Simulation summary

Within PET-MAD-S 1.6 (machine-learned potential), tetragonal TaVWRu in P4mm (-1.5% uniaxial strain along [110]) is found to have a wavenumber of the lowest-lying optical phonon at the Brillouin zone centre (negative if imaginary) of 124.6 1/cm.

Sc2B in P-3m1 was studied in HSE06+D3(BJ), where its wavenumber of the lowest-lying optical phonon at the Brillouin zone centre (negative if imaginary) equals 209.5 1/cm.